Computed values

Compound, System, Method, Remark, Result
reaction Ru(cymene)(chd)* → Ru(cyclo[CH2CHCHCHCHCH])(cymene)* + H* on Ru(10-15) precovered with 5.9 NH per nm², "1.69 nm² cell, chd: 1,3-cyclohexadiene, cymene: p-cymene", rev-vdW-DF2, "this method missed its lab check on clean surfaces' barriers; the layer rearranges into a higher form than its reference, and a lower one may exist; an adsorbate's ring lies on the surface, and has nearly left its metal; an adsorbed state may be short-lived; the search may have missed a lower arrangement of the layer", activation barrier from the adsorbed reactant 0.26 eV
C on Si's site with added F near the interface of nitrided SiO2 on the polar faces of 4H-SiC, "0.7 Å inside 4H-SiC at interface 1 with nitrided SiO2 (Si face, (0001))", HISS, one site in one model; the same calculation in HSE06 missed its lab check, transition level above valence band of 4H-SiC (+1/-1) 2.02 eV